Simulation summary

Formula & Symmetry & Method & DFT (RPBE) adsorption energy for C* [eV] \\
\hline
VNiGe (2 1 0) & Pnma, orthorhombic & RPBE & 2.31 \\